Computed values

According to DFT (r2SCAN), S on N's site next to Zn on Al's site in wurtzite AlN [P63mc] (charge 0, atom: Al with 3 N at 1.86 Å and 1 S at 2.23 Å, 2.2 Å from the defect) has a Bader charge of Al (ground state) of 2.40 e and a change in the Bader charge of Al (from the perfect crystal) of -0.01 e. At the level of a mean-field microkinetic model on optB88-vdW//rev-vdW-DF2 (worse than guessing on published processes), the thermal ALD recipe for NiAl that doses Ni(acac)2 first, AlCl3 second and H2 last onto (110)-oriented, Al/Ni-terminated NiAl (doses: 10 Pa for 2 s then 100 Pa for 10 s then 100 Pa for 10 s, with 5 s purges, acac: acetylacetonate) (remark: this model missed its lab check; the model has no sink for the precursor's carbon, so any that stays limits growth; saturation is unsure, as dense layers rebuild the surface; no growth of NiAl, with solid Al2O3 favoured; that may be false, as this functional puts deposition too far uphill; not yet steady) shows a net Al growth per cycle (200 °C) of 0.0078 atoms/nm² and a net Ni growth per cycle (200 °C) of 0.036 atoms/nm². At the DFT (r2SCAN) level, Mn-substituted SiGe (F-43m, 1.56% Mn occupancy on the Ge site, 3.7×10²⁰ cm⁻³) (ordered alloy supercell, periodic charge-neutral doping, pristine r2SCAN lattice constants, SOC not included) (remark: not checked against measurements; its carriers are neither clearly free nor bound) shows a magnetic moment per dopant of 3.01 μB, a magnetic moment on Mn of 3.52 μB and a magnetic moment on Mn's neighbors of -0.30 μB. According to rev-vdW-DF2, CF adsorbed on bare cubic TaN(100), distorted (coverage 0.65 per nm², intact) (remark: the same calculation in r2SCAN+rVV10 missed its lab check; distant slab atoms move, so it may depend on the cell's size; the thin slab distorts; the surface is metastable, as it has a lower form; at best metastable, as a reacted form is lower in r2SCAN+rVV10) has an adsorption energy (negative if bound) of -3.91 eV. At the r2SCAN+rVV10 level, an F atom (in ClF; bonded to Cl) of reacted ClF3 (split into ClF (on La) and 2 × F (on La)) on bare hexagonal La2O3(0001) (coverage 0.83 per nm²) (remark: other products may be lower) shows a bond length F-Cl of 1.70 Å and a height above the adsorbate-free surface's top heavy atom of 2.5 Å. According to PBEsol ΔSCF on r2SCAN+rVV10 geometries, a C atom (bonded to H, 2 C and Pt; one of 3 alike) of intact adsorbed Pt(MeCp)Me3 on amorphous Al2O3 surface at a coverage of 7.2 F atoms per nm² (θ = 0.90 nm⁻²) (remark: its lab check passed, but had no case like this; one small patch, and a learned potential made the glass; the surface is metastable, as it has a lower form) has a core-level C 1s binding energy (from the vacuum level of the adsorbate-free surface, calibrated to one measured line) of 290.86 eV. At the LAK with a full core hole on r2SCAN geometries level, an O atom (neighbours Ga at 1.84 Å (which has 4 O), Ga at 1.94 Å (5 O), Zn at 2.03 Å (5 O), Zn at 2.15 Å (5 O)) in gallium zinc oxide (amorphous, 2 Ga per 1 Zn) (defect-free, melt-quenched sample 2, broadened by 1 eV, energy scale aligned to the experimental peak of ZnO) (remark: such values missed their lab check; a learned potential made the glass) shows an onset of the O K-edge absorption (where the cross-section reaches 0.25 Mb) of 532.77 eV, a centroid of the O K-edge absorption (over 528 to 548 eV) of 539.07 eV, a peak energy of the O K-edge absorption (1st of 3 peaks) of 534.9 eV, a peak energy of the O K-edge absorption (2nd of 3 peaks) of 537.4 eV and a peak energy of the O K-edge absorption (3rd of 3 peaks) of 541.4 eV. According to HISS, interstitial oxygen in amorphous Ga2O3 (remark: a learned potential made the glass; not checked against measurements, and a related check on crystals missed) has a standard deviation over sites of the transition level (0/-2) of 0.19 eV and a standard deviation over sites of the transition level above valence band (0/-2) of 0.23 eV. At the HSE06 on r2SCAN geometries level, an In atom (bonded to 6 O; 3.28 Å from the defect) at an O vacancy holding one H (charge +1; as H on metal; the missing O was bonded to 1 In, 1 Ga and 1 Zn; nearest metals Ga at 1.8 Å, Zn at 2.0 Å, In at 2.2 Å, In at 3.3 Å and In at 3.7 Å) in amorphous In-Ga-Zn oxide (In:Ga:Zn = 10:1:1) (remark: such values missed their lab check, which had only other elements; a learned potential made the glass; the structure isn't a minimum in HSE06) shows a quadrupole coupling C_Q of ¹¹⁵In of 206 MHz. According to r2SCAN with HSE06 band edges, Fe on Ga's site in luzonite Ga3AlAs4 [P-43m] (an ordered alloy) (remark: this method missed its lab check) has a highest stable charge of 0.00 e and a lowest stable charge of -1 e. At the PBEsol ΔSCF on HSE06 geometries level, a Si atom (bonded to 2 O at 1.63 to 1.69 Å and 1 C at 2.15 Å; 2.6 Å from the defect's centre; 1.5 Å into the amorphous SiO2 from the interface) at interstitial C (charge 0; 0.9 Å into the 4H-SiC from the interface) in a stack of SiO2 film on (1-100)-oriented 4H-SiC (remark: atoms' shifts narrowly missed their lab check; one small model of the interface; includes a wider rearrangement of the stack; atoms move off their sites; the frozen core made Si's shifts 12% too large in test molecules; includes this model's interface dipole) shows a core-level Si 2p binding-energy shift (relative to the mean line inside the 4H-SiC without the defect) of -0.01 eV, an initial-state part of the Si 2p shift (relative to the mean line inside the 4H-SiC without the defect) of -0.29 eV and a final-state (screening) part of the Si 2p shift (relative to the mean line inside the 4H-SiC without the defect) of 0.28 eV. According to PBEsol ΔSCF on r2SCAN+rVV10 geometries, a Cl atom (bonded to Ta, and to 2 Mo of the surface; one of 2 alike) of intact adsorbed TaCl5 on bare Mo(110) slab (θ = 0.89 nm⁻²) (remark: not checked against measurements; at best metastable, as a reacted form is lower) has a core-level Cl 2p3/2 binding-energy shift (relative to Cl bonded to Ta in gaseous TaCl5, a mean over 5 such atoms, after adding the adsorbate-free surface's work function) of -2.00 eV. According to hybrid DFT (HSE06), Mg on B's site next to interstitial H in BN [F-43m] (charge +1, spin 1/2, about Cs symmetry, nucleus: B with 4 N at 1.52 to 1.57 Å, 1.52 Å from the atom with the most spin, mean of 2 alike) (remark: probably depends on the cell's size) has a quadrupole coupling eQVzz/h of ¹¹B of -0.33 MHz, a field-gradient asymmetry η of 0.34, a net spin on the atom (in its Voronoi cell) of -0.002 electrons, a net s spin on the atom (in its PAW sphere) of -0.003 electrons and a net p spin on the atom (in its PAW sphere) of -0.004 electrons. According to PBEsol ΔSCF on r2SCAN+rVV10 geometries, an O atom (bonded to H and C) of intact adsorbed tBuCOOH on bare Co(0001) slab (θ = 1.19 nm⁻²) (remark: its lab check passed, but had no case like this) has a core-level O 1s binding energy (from the Fermi level, calibrated to one measured line) of 533.52 eV. According to r2SCAN+rVV10, the reaction Hf-N + H2 → Hf-H + H-N of one molecule with one Hf-N bond in Hf2Si2O5N2 in the amorphous state (at one 2.01 Å bond picked for a low transition state, with the attacked Hf bonded to 3 O and 2 N, and the leaving N to 4 Hf at angles of 96°, 103° and 151° to the bond, with the molecule beside it, before it reacts) (remark: a learned potential made the glass) has a distance from the attacked Hf to the leaving N of 2.01 Å, a distance from the attacked Hf to the molecule's attacking H of 2.75 Å, a distance from the molecule's attacking H to the transferred H of 0.76 Å and a distance from the leaving N to the transferred H of 2.61 Å. According to PBEsol ΔSCF on r2SCAN+rVV10 geometries, an F atom (bonded to W, and to Ge of the surface) of intact adsorbed WF6 on bare Ge(100), with buckled dimers (p(2×2)) (coverage 0.78 per nm²) (remark: its lab check passed, but had no case like this; partly dissociated, with a bond stretched by over 18%) has a core-level F 1s binding energy (from the vacuum level of the adsorbate-free surface, calibrated to one measured line) of 689.43 eV. At the DFT (r2SCAN) level, Ni on Al's site in rhombohedral LaAlO3 [R-3c] (in its lowest form at each charge) (remark: rough, as the host's stress is far from linear; not checked against measurements) shows a pressure coefficient of the transition level's height above the valence band (0/-1) of 29 meV/GPa and a pressure coefficient of the transition level's depth below the conduction band (0/-1) of -35 meV/GPa. At the DFT (PBEsol) level, C on S's site next to P on S's site in 2H-MoS2 [P63/mmc] (2H polytype, at the measured lattice, charge -1, C3v symmetry) shows a mean distance from C to 3 Mo neighbours (for the defect's C) of 2.014 Å and a bond length P-C (at the defect) of 2.094 Å. At the ωB97M-V/SMD//B3LYP-D4 level, the aqueous Ge(OGeH3)2(OH)-OGeH3 + H3PO4 reaction (Ge–O cleavage, GeO2 cluster model) (3 extra explicit H2O, [etchant] = 1 M, associative pathway) (remark: this method missed its lab check) shows a Gibbs energy of the product complex relative to the separated reactants (25 °C) of 17.9 kJ/mol. According to HSE06 on r2SCAN+rVV10 geometries, AlN with dual cation substitution by Zn (8.33%) and Hf (8.33%) in the layered-hexagonal (h-BN-type) phase, layers held planar (-3% biaxial strain relative to the wurtzite phase's (0001) plane, one Al40Zn4Hf4N48 SQS cell) (remark: not checked against measurements) has a highest filled level relative to the wurtzite film's (aligned at the anions) of 1.02 eV and a lowest empty level relative to the wurtzite film's (aligned at the anions) of 0.75 eV. At the r2SCAN+rVV10 level, HCOOH(ads) on bare β-phase Si3N4(0001) (molecularly adsorbed at 0.67 per nm²) (remark: not checked against measurements; the surface is metastable, as it has a lower form; at best metastable, as a reacted form is lower in r2SCAN+rVV10) shows an adsorption energy (negative if bound) of -2.83 eV. According to BEEF-vdW on rev-vdW-DF2 geometries, an ordered monolayer of the phosphonic acid C8H19O3P (R-PO(OH)2 → RPO3H* + ½ H2, R = octyl) on bare tetragonal W2N(001), of the β-Mo2N type (3.64 molecules per nm², 2 per cell) (remark: not checked against measurements; the uncoated surface has a lower, rebuilt form) has a reaction energy per molecule (from the uncoated surface and the gas, negative if favourable) of -3.52 eV. According to ωB97X-D3(BJ), gaseous PtH(CH3O)(acac)2 (acac: acetylacetonate) has a dipole moment of 3.57 D. According to hybrid DFT (HSE06), a defect pair of a La-for-Hf substitution and a Ta-for-Hf substitution in ordered Hf0.5Zr0.5O2 [#7] (alloy with ordered site occupancies, energetically preferred defect structure taken separately for each charge) (remark: not checked against measurements) has a relaxation volume (charge 0) of 10.7 Å³, a slope of the formation energy with tensile biaxial strain in the (001) plane (charge 0) of -201 meV/% and a slope of the formation energy with tensile strain under uniaxial stress along [100] (charge 0) of -62 meV/%. According to DFT (r2SCAN), an O atom (bonded to 3 In and 1 Ga; 3.56 Å from the defect) at interstitial H (charge +1; as a hydroxyl; nearest metals In at 2.6 Å, Ga at 2.6 Å, Ga at 2.7 Å, In at 2.9 Å and In at 2.9 Å) in indium gallium oxide (amorphous, 3 In per 1 Ga) (remark: such values missed their lab check; a learned potential made the glass) has a quadrupole coupling C_Q of ¹⁷O of 1.13 MHz and a field-gradient asymmetry η of 0.28. At the DFT (r2SCAN) level, an O atom (bonded to 2 In, 1 Ga and 1 Zn; 3.60 Å from the defect) at an O vacancy holding two H (charge 0; as two H on metals; the missing O was bonded to 4 In; nearest metals In at 2.2 Å, In at 2.3 Å, In at 2.4 Å, In at 2.8 Å and Zn at 3.0 Å) in a-In–Ga–Zn–O with cation ratio In:Ga:Zn = 2:1:3 (remark: not checked against measurements; a learned potential made the glass; with the core hole its sign may differ) shows an initial-state O 1s binding-energy shift (relative to its element's mean in the defect-free film) of -0.13 eV and an initial-state O 1s binding-energy shift (relative to the same atom without the defect) of 0.04 eV. At the DFT-LDA level, Lu-doped polar orthorhombic ZrO2 (Pca2₁) with Lu on 6.25% of cation sites and charge-compensating vacancies on 1.56% of O sites (ε_xx = ε_yy = 0% referred to the polar phase's (111) plane, this phase's own lowest-energy orientation, one SQS realization, Zr30Lu2O63) (remark: not checked against measurements) shows a shortest edge of the pseudocubic cell of 5.025 Å, a middle edge of the pseudocubic cell of 5.061 Å and a longest edge of the pseudocubic cell of 5.211 Å. According to ωB97X-D3(BJ), the product complex of the gas-phase ligand exchange TiH(N(CH3)2)2Cl + SiH4 → TiH2(N(CH3)2)2 + SiH3Cl (singlet) has a Ti-Cl distance (bond that the reaction breaks) of 4.38 Å, a Ti-Cl Mayer bond order (bond that the reaction breaks) of 0.04, a Si-H distance (bond that the reaction breaks) of 1.73 Å, a Si-H Mayer bond order (bond that the reaction breaks) of 0.42, a Ti-H distance (bond that the reaction forms) of 1.78 Å and a Ti-H Mayer bond order (bond that the reaction forms) of 0.50. At the PBE0-D3(BJ)/SMD//B3LYP-D4 level, the aqueous reaction Si(NHSiH3)F2-NHSiH3 + H2F3⁻ (Si–N scission, SiN_x cluster model) (3 extra explicit H2O, [etchant] = 1 M, associative pathway) (remark: this method missed its lab check; the change with temperature is unreliable; rough, as its top isn't a saddle; ωB97M-V's Si-N barriers are far below those from measured etch rates) shows a log10 of the Eyring rate per bond in s⁻¹ (80 °C, 1 mol/L of etchant) of 4.3. At the r2SCAN+rVV10//rev-vdW-DF2 level, the reaction CCHCHCCHC* → CHCHCCHC* + C* on Mo/Si-terminated tetragonal MoSi2(110) (remark: the same calculation in rev-vdW-DF2 missed its lab check; the barrier may be too low, as DFT didn't follow the whole path) shows an activation barrier from the adsorbed reactant of 1.66 eV. According to RPBE, Sn diffusion along the coincidence interface of Cu(111) with Si-terminated 3C-SiC(111) (matched at 13:9 surface cells, rotated by 13.9°, SiC strained by -1.4% and -1.4%) (remark: the same calculation in r2SCAN missed its lab check; an idealized interface) has a segregation energy from its most stable site in bulk Cu (negative if bound) of -0.32 eV. According to hybrid DFT (HSE06), an N vacancy with added OH near the interface of Si3N4 on the polar faces of GaN (1.4 Å into the GaN from interface 1, the Ga face, (0001), of GaN against Si3N4) (remark: one site in one model; the passivant doesn't stay bonded at the defect) has a net spin moment (charge state +2) of 0.00 μB.